Computed values

Compound, Symmetry, System, Method, Remark, Magnetization M [Bohr magnetons per atom]
In3TiSn2O6, C2/m, -, LDA, -, 0.1
FeCuO3, R-3, "(0001) surface, 9.1 Å film", PBEsol, not the ground state, 0.6
Mn3V9Si4, Pm-3m, -, PBEsol, doubtful, 0.0
CoPdCuSn, P3m1, "(11-20) surface, 3.9 Å film", r2SCAN, -, 0.5
ScCoNiGe2, I-4m2, "(100) facet, 5.7 Å film", PBEsol, -, 0.0
Co2Ag3Cu, P3m1, "(11-20) surface, 8.1 Å film", HSE06, -, 0.7
Ti4NbGa3, I4/mcm, "(101) surface, 11.2 Å film", PBEsol, -, 0.1
Y3IrO7, Cmcm, -, r2SCAN+rVV10, -, 0.2
CrAl4, -, "(101) thin film, about 12 Å thick ({215} on the underlying tetragonal axes), with Ga for the outermost Al", PBEsol, doubtful, 0.2
ZnMoF6, C2/m, -, r2SCAN+rVV10, -, 0.2
VGeSb, P4/nmm, "(100) facet, 9.0 Å film", PBEsol, -, 0.2
zircon-type gadolinium orthovanadate, -, -, r2SCAN, -, 1.2
Sc6IrO12, R-3, -, PBEsol, -, 0.2
Cu4MnSe4, I-42m, "(001) facet, 11.1 Å film", BLYP, -, 0.3
MoCo3, Pmmn, "(100) facet, 4.0 Å film", r2SCAN, doubtful, 0.8
Al2Co2Ni2CuAg, Cmmm, -, HSE06, -, 0.4
MgGdAg, P-62m, "(10-10) surface, 6.6 Å film", r2SCAN, not the ground state; doubtful: the cell's symmetry or starting geometry may have kept it from a lower structure, 2.7
Ti3Au5, P4/mmm, -, PBEsol+SOC, -, 0.1
VAu3, P63/mmc, -, MS1, not the ground state, 0.6
CoPtO3, Cmmm, -, r2SCAN, -, 0.4
La2CoCuO6, R-3, "(11-20) surface, 5.5 Å film", r2SCAN+rVV10, -, 0.2
MnAlB, C2/m, "(010) facet, 4.4 Å film", HSE06, -, 0.9
TiAu2Ga, P4/mmm, -, PBEsol, -, 0.2
Ag2CrO2, P-3m1, -, PBEsol, -, 0.5